First-principles data

## CuVO3 (space group C2/c)
r2SCAN+U results
shear modulus: 15 GPa
modulus of elasticity in tension: 40 GPa

## Ba7Sr16CaFe16N32 (space group P1)
r2SCAN results
shear modulus: 21 GPa
modulus of elasticity in tension: 56 GPa

## nickelphosphide (trinickel phosphide)
r2SCAN results
shear modulus: 63 GPa
modulus of elasticity in tension: 173 GPa

## Mg2Fe3Ni9P7 (space group P-6)
r2SCAN results
shear modulus: 64 GPa
modulus of elasticity in tension: 169 GPa

## CsTa2WS6 (space group P63/mcm)
r2SCAN results
shear modulus: 23 GPa
modulus of elasticity in tension: 59 GPa

## Be3B2O3N2 (space group R3m)
r2SCAN results
shear modulus: 233 GPa
modulus of elasticity in tension: 549 GPa

## Ba3Be2ZnSi3 (space group P-62m)
r2SCAN results
shear modulus: 36 GPa
modulus of elasticity in tension: 87 GPa

## perovskite CaCrO3
r2SCAN+U results
shear modulus: 109 GPa
modulus of elasticity in tension: 277 GPa

## BaCu2Si (space group Pmmn)
r2SCAN results
shear modulus: 26 GPa
modulus of elasticity in tension: 68 GPa

## SrHf2ZrN4 (space group R-3m)
r2SCAN results
shear modulus: 147 GPa
modulus of elasticity in tension: 358 GPa

## MgGa2Te4 (space group I-4)
r2SCAN results
shear modulus: 17 GPa
modulus of elasticity in tension: 42 GPa

## SrV11As8O35 (space group P4)
r2SCAN+U results
shear modulus: 19 GPa
modulus of elasticity in tension: 46 GPa

## ScHfRe3Al (space group R3m)
r2SCAN results
shear modulus: 84 GPa
modulus of elasticity in tension: 224 GPa

## lithium nitrate (LiNO3) (space group P4332)
r2SCAN+rVV10 results
shear modulus: 3 GPa
modulus of elasticity in tension: 7 GPa

## FePd2 (space group P-3m1)
r2SCAN results
shear modulus: 62 GPa
modulus of elasticity in tension: 167 GPa

## trirutile-type Al2TeO6
r2SCAN results
shear modulus: 147 GPa
modulus of elasticity in tension: 363 GPa

## Nb4AlC3 MAX phase
r2SCAN results
shear modulus: 154 GPa
modulus of elasticity in tension: 376 GPa
experiment: shear modulus = 127 GPa (413 MAX phase), Young's modulus = 306 GPa (413 MAX phase)

## Ba2Au3Zn (space group P6/mmm)
r2SCAN results
shear modulus: 15 GPa
modulus of elasticity in tension: 41 GPa

## Mn2ScTaO6 (space group R3)
r2SCAN+U results
shear modulus: 59 GPa
modulus of elasticity in tension: 158 GPa

## Cs3Mo5RuSb3Se3 (space group Amm2)
r2SCAN+rVV10 results
shear modulus: 17 GPa
modulus of elasticity in tension: 43 GPa

## Cs2AuH2 (space group I4/mmm)
r2SCAN+rVV10 results
shear modulus: 4 GPa
modulus of elasticity in tension: 10 GPa

## Ta2WSi (space group P42/nbc)
r2SCAN results
shear modulus: 124 GPa
modulus of elasticity in tension: 318 GPa

## CrTi16V7O40 (space group P1)
r2SCAN+U results
shear modulus: 86 GPa
modulus of elasticity in tension: 224 GPa

## CuSi2P3 (space group Cc)
r2SCAN results
shear modulus: 66 GPa
modulus of elasticity in tension: 164 GPa

## Ag3BiCu3O8 (space group C2/m)
r2SCAN results
shear modulus: 28 GPa
modulus of elasticity in tension: 77 GPa

## KTl3MnV2TeO12 (space group P1)
r2SCAN results
shear modulus: 14 GPa
modulus of elasticity in tension: 38 GPa

## Zr5Si2P2 (space group Cmce)
r2SCAN results
shear modulus: 56 GPa
modulus of elasticity in tension: 149 GPa

## KLiAgSbS4 (space group P-421m)
r2SCAN results
shear modulus: 13 GPa
modulus of elasticity in tension: 35 GPa

## MgNiCu (space group Imma)
r2SCAN results
shear modulus: 55 GPa
modulus of elasticity in tension: 143 GPa

## MgTa4C5 (space group I4/m)
r2SCAN results
shear modulus: 221 GPa
modulus of elasticity in tension: 531 GPa

## AmTe (space group Fm-3m)
r2SCAN+rVV10 results
shear modulus: 27 GPa
modulus of elasticity in tension: 68 GPa

## Sm2WC2 (space group P42/mnm)
r2SCAN results
shear modulus: 84 GPa
modulus of elasticity in tension: 211 GPa